First-principles data

We ran LDA on r²SCAN+rVV10 geometries on a slab model of the tetragonal HfO2 (100) surface (P42/nmc, free-standing, 8 cation layers) (indexed on a 3.6 × 3.6 × 5.2 Å cell, with 2 H2O taken up on each face per 37 Å² cell) (remark: not checked against measurements) and found that its relative energy ΔE taking the bulk m-phase (P21/c) and isolated H2O at 0 K as zero is 118.5 meV per cation and its energy of the parent bulk crystal relative to the bulk monoclinic (P21/c) phase is 114.6 meV per cation.

When the gas-phase dissociative ionization e⁻ + TiPhCl3 → TiCl3 + Ph⁺ + 2 e⁻ is calculated with ωB97M-V//ωB97X-D3(BJ) (remark: not checked against measurements), the 0 K thermochemical threshold energy is 10.57 eV.

When the aqueous-phase ligand exchange between [VCl5(H2O)] and Cl⁻ yielding [VCl6]⁻ + H2O is calculated with LC-ωPBE-D3(BJ)/SMD//B3LYP-D4 with no outer waters (remark: the same calculation in ωB97M-V/SMD missed its lab check; the method's mean absolute error on like measurements is 8.8 log units), the decadic logarithm of the complexation constant at 25 °C is 7.3.

We ran r2SCAN meta-GGA on an O atom (bonded to 2 Ga and 1 Zn at 1.84 to 2.08 Å) in melt-quenched amorphous InGaZnO4 (quench rate 270 K/ps) (defect-free, quenched sample 6) (remark: such values missed their lab check; a learned potential made the glass; the sign means little, as η is near 1) and found that its ¹⁷O NMR quadrupolar coupling parameter C_Q is -3.94 MHz and its asymmetry parameter η of the electric field gradient tensor is 0.98.

We ran r2SCAN meta-GGA on a Si dangling bond (backed by three N) near the interface of SiO2 on Si3N4 (model 2) (5.4 Å into the amorphous Si3N4 from interface 1) (remark: one site in one model; the defect moves or rebonds away from this site; the same calculation in HSE06 missed its lab check) and found that its thermodynamic transition level ε(+1/-1) relative to the valence band maximum of amorphous Si3N4 is 0.86 eV.

When the gas-phase dissociative electron attachment e⁻ + CoCp(C2H4) → CoCp⁻ + C2H4 is calculated with r²SCAN-D4//ωB97X-D3(BJ) (remark: not checked against measurements; a structure keeps a stray imaginary mode), the 0 K thermochemical threshold energy is 1.22 eV.

We ran r²SCAN+rVV10 on a polar Pca2_1 ZrO2(001) slab between two WSi2(110) electrodes held at the same potential (8 cation planes thick, tetragonal WSi2 strained to fit the film, abrupt single-domain model, polarization counted from cubic fluorite) (remark: this method missed its lab check; the electrode is strained by up to 7.2%; includes any change in the interface's bonding) and found that its change in electron Schottky barrier height on polarization reversal (P away from minus toward the electrode) is -0.68 eV, its n-type Schottky barrier shift for P away from the electrode relative to P toward it, rescaled to a thick ferroelectric layer is -0.55 eV and its λ_eff is -0.045 Å.

When B2H6 on β-Si3N4(0001) with 6.0 F and 6.0 NH per nm² (coverage 0.67 per nm², intact) is calculated with RPBE-D3//r²SCAN+rVV10 (remark: not checked against measurements), the adsorption energy (negative if bound) is -0.28 eV.

When Mg incorporated on the Si sublattice adjacent to Mg incorporated on the Si sublattice in 4H-silicon carbide (4H polytype, charge -1, C1 but nearly Cs symmetry, local vibrational mode: the 3rd highest of 3, mostly of atoms other than the defect's Mg, in a phonon gap) is calculated with RPBE at r²SCAN's lattice (remark: its lab check passed, but had no case like this; the ground state's spin is unsure), the harmonic wavenumber ν̃ is 669 cm^-1.

We ran LAK on interstitial O in a stack of amorphous Ta2O5 between TiN(001) electrodes with 5.2 more O per nm² (1.8 Å from the electrode's outer plane at interface 2, 8.6×10¹³ per cm²) (remark: one site in one model; includes another atom's leaving its site; only its sign was checked against measurements) and found that its shift in electron barrier height (positive if the EWF increases) is -0.17 eV.

When the mean line of the regular Si atoms inside the amorphous SiO2 in a stack of SiO2 on Ge(001) is calculated with HSE06 ΔSCF (remark: one small model of the interface), the Si 2p binding energy relative to the Ge valence band maximum, calibrated to one experimental peak is 103.02 eV.

When an O atom (bonded to 1 In and 2 Ga; 3.12 Å from the defect) at an O vacancy holding one H (charge +1; as H on metal; the missing O was bonded to 3 Ga; nearest metals Ga at 1.8 Å, Ga at 2.3 Å, Ga at 2.8 Å, Ga at 3.0 Å and Ga at 3.1 Å) in amorphous phase of In-Ga-Zn-O with 1:4:1 cation stoichiometry is calculated with r2SCAN meta-GGA (remark: not checked against measurements; a learned potential made the glass; without the cell's charged background, about 0.2 eV higher per unit of positive charge; with the core hole its sign may differ), the ΔEB(O 1s, initial state) with respect to the pristine-film O average is 0.10 eV and the initial-state contribution to the O 1s binding energy shift, referenced to the same atom with no defect present is -0.19 eV.

When the second intermediate in the aqueous cleavage of the B-O bond of B(OH)2-OSi(OH)3 (a cluster model of borosilicate glass) by acid hydrolysis with H3O⁺ (3 further explicit waters, etchant at 1 mol/L, associative path; at this point: adduct) is calculated with B3LYP-D4/C-PCM, the d(B–O) for the bond to the leaving group is 1.550 Å.

When Al(CH3CH(CH2)CH3)(Me-amd)* → Al(CH3CH(CH2)CH3)* + Me-amd* on the Al/Co-terminated CoAl(110) surface (Me-amd: N,N'-dimethylacetamidinate) is calculated with harmonic transition-state theory on r²SCAN+rVV10//rev-vdW-DF2 (remark: the same calculation in rev-vdW-DF2 missed its lab check on barriers; the slab's lower magnetic state isn't used), the log10 kf(200 °C) in s⁻¹ is 9.8, the log10 kf(300 °C) in s⁻¹ is 10.1, the log10 kf(400 °C) in s⁻¹ is 10.3 and the log10 of the reverse rate constant in s⁻¹ at 300 °C, per site at unit coverages is 8.2.

When an O atom (neighbours Zn at 1.98 Å (which has 4 O), Zn at 2.03 Å (4 O), In at 2.15 Å (5 O), In at 2.28 Å (4 O); 2.82 Å from the defect) at an O vacancy (charge 0; the missing O was bonded to 2 In and 2 Zn; nearest metals In at 2.1 Å, Zn at 2.1 Å, Zn at 2.6 Å, In at 3.2 Å and In at 3.5 Å) in amorphous phase of In-Ga-Zn-O with 4:2:3 cation stoichiometry is calculated with LAK with a full core hole on r²SCAN geometries (remark: such values missed their lab check; a learned potential made the glass; it may ionize in a larger cell; includes a lasting rearrangement of the glass), the shift in the O K-edge absorption threshold with respect to the same atom without the defect is -0.30 eV and the ΔE_centroid (O K-edge XAS, relative to the same atom without the defect) is -0.16 eV.

We ran DFT-LDA on layered hexagonal (held flat) GaN with B on 4.17% of the cation sites (clamped to the wurtzite phase's (0001) plane at -1% biaxial strain, one quasi-random Ga46B2N48 cell) (remark: not checked against measurements) and found that its energy above the wurtzite film is 593.1 meV per formula unit.

When the gas-phase reaction CHCCHO → CHCCO + H is calculated with a collision-limit estimate on PBE0-D3(BJ) with Lindemann falloff (remark: not checked against measurements), the log10 of an upper bound on the rate constant in s⁻¹ at 300 °C, in 100 Pa of N2 is -15.6.

When Mo(CH3)Cl4 adsorbed on Mo(321) is calculated with rev-vdW-DF2 (remark: this method missed its lab check; some starts fell apart, so it may be short-lived), the E_form using solid Mo and CH4, HCl and H2 gases as references is -5.67 eV.

We ran rev-vdW-DF2 on HfCp2Cl2 adsorbed on bare RuO2(110) (coverage 0.85 per nm², intact) (remark: at best metastable, as a reacted form is lower in r2SCAN+rVV10) and found that its shortest bond from adsorbate Cl to surface Ru is 2.54 Å.

When breithauptite (nickel antimonide) (space group P6_3/mmc, #194) (r2SCAN structure) is calculated with LAK, the resistivity–mean free path product for transport along a, constant-λ approximation is 10.4 ×10⁻¹⁶ Ω m², the ρ₀λ product along c (constant mean free path approximation) is 10.8 ×10⁻¹⁶ Ω m² and the ρλ (constant λ, from direction-averaged σ) is 10.5 ×10⁻¹⁶ Ω m².

When a C atom (in C5H7O2; bonded to 3 H and C; C-C 1.48 Å) of reacted acetylacetone (enol) (split into C5H7O2 (on Si) and H (on O)) on dried amorphous SiO2, with strained, exposed Si and 1.4 free OH per nm² (coverage 0.69 per nm²) is calculated with PBEsol ΔSCF on r²SCAN+rVV10 geometries (remark: its lab check passed, but had no case like this; one small patch, and a learned potential made the glass; the surface is metastable, as it has a lower form; other products may be lower), the C 1s BE (vs. E_vac of the adsorbate-free surface, one-point calibration to experiment) is 291.72 eV.

We ran harmonic transition-state theory on RPBE//rev-vdW-DF2 on the reaction Ni(EtCp)* + H* → Ni* + EtCpH* on Ni-terminated δ-Ni2Si(100) (axes b < a < c) (EtCpH: 1-ethylcyclopentadiene) (remark: the saddle is only one stage's, and another may be higher; DFT didn't follow the whole path) and found that its log10 of the forward reaction rate per site in s⁻¹ at unit coverages and 200 °C is 4.4, its log10 of the forward reaction rate per site in s⁻¹ at unit coverages and 300 °C is 5.9, its log10 of the forward reaction rate per site in s⁻¹ at unit coverages and 400 °C is 7.0 and its log10 of the reverse rate constant in s⁻¹ at 300 °C, per site at unit coverages is 7.7.

We ran transition-state theory on r²SCAN+rVV10 on a lone Cu adatom on two epitaxial Pd monolayers strained to the in-plane lattice of the underlying Ru(0001) (remark: not checked against measurements; the added element's arrangement is assumed; only a scale, as the barrier is under 3 kT) and found that its rate constant k_hop(250 °C) per path, easiest direction is 1.9e+11 s⁻¹ and its rate constant k_hop(400 °C) per path, easiest direction is 3.3e+11 s⁻¹.

We ran ωB97M-V/SMD//B3LYP-D4 on the first intermediate in the aqueous cleavage of the Si-N bond of Si(NHSiH3)F2-NHSiH3 (a cluster model of silicon nitride) by HF (3 further explicit waters, etchant at 1 mol/L, associative path; at this point: adduct) and found that its Wiberg bond order (WBO) of the silicon–nitrogen bond to the leaving group is 0.68, its net atomic charge of the silicon centre from intrinsic atomic orbitals is 1.91 e and its IAO charge on the leaving N is -1.16 e.

When Hf-doped rocksalt Al0.75Sc0.25N with Hf on 18.8% of cation sites and charge-compensating cation vacancies on 6.25% (stress-free, one quasi-random Al24Sc12Hf9N48 cell) is calculated with r²SCAN+rVV10, the V per cation is 19.78 Å³.

When the aqueous cleavage of the Si-O bond of Si(CH3)(OH)2-OH (a cluster model of a low-k organosilicate) by F⁻ (3 further explicit waters, etchant at 1 mol/L, associative path) is calculated with DLPNO-CCSD(T)/CBS//B3LYP-D4 plus ωB97M-V/SMD solvation (remark: this method missed its lab check), the effective activation Gibbs energy at 25 °C (maximum rise above the lowest preceding minimum, reactants included) is 86.4 kJ mol⁻¹ and the log10(k_Eyring/s⁻¹) per bond at 25 °C with 1 mol/L etchant is -2.3.

We ran ωB97M-V without VV10//ωB97X-D3(BJ) on gaseous LuBr2 (name: lutetium dibromide) (remark: not checked against measurements) and found that its mean static electronic polarisability is 16.2 Å³.

When Se on S's site in free-standing monolayer MoSSe (Janus 2H) is calculated with r²SCAN+rVV10, the equilibrium charge state at midgap is 0.00 e.

When the reaction MoOF4 → MoF4* + O* on bare Pt(111) (1.07 nm² cell, gas at 10 Pa) is calculated with transition-state theory on rev-vdW-DF2//r²SCAN+rVV10 (remark: this method missed its lab check on sticking probabilities; its electronic state is in doubt; the product can fall back, so it assumes a further step that takes 1 s; with estimated vibrations), the log10 of the net rate per site in s⁻¹ at 150 °C, ignoring competing reactions is -16.6, the log10 of the net rate per site in s⁻¹ at 250 °C, ignoring competing reactions is -15.7, the log10 of the net rate per site in s⁻¹ at 350 °C, ignoring competing reactions is -15.1 and the log10 of the net rate per site in s⁻¹ at 450 °C, ignoring competing reactions is -14.6.

When a surface O atom (bonded to Ir, and to C of the adsorbate; 0.9 Å above the adsorbate-free surface's top heavy atom) beside intact adsorbed CF on Ir(111) with one fcc-bound O atom per four top-layer Ir atoms (2×2 periodicity) (coverage 0.98 per nm²) is calculated with RPBE ΔSCF on r²SCAN+rVV10 geometries (remark: its lab check passed, but had no case like this; at best metastable, as a reacted form is lower; a bond of the surface opens), the O 1s core-level binding energy (CLBE, Fermi-level reference, aligned to one measured peak) is 531.04 eV.

We ran DD-RSH-CAM on C at an interstitial site in rhombohedral antimony(III) telluride (space group R-3m, #166) and found that its nearest-neighbour C–Te distance, charge state -2 is 2.11 Å.

When polar orthorhombic Hf0.5Zr0.5O2 (space group 29) with cation-site Ca at 3.12% and compensating O vacancies on 1.56% of the O sublattice ((001) film at -1% biaxial strain, one quasi-random Zr16Hf15CaO63 cell) is calculated with HSE06 on r²SCAN+rVV10 geometries (remark: not checked against measurements), the theoretical band-gap energy (counting any defect levels) is 5.14 eV.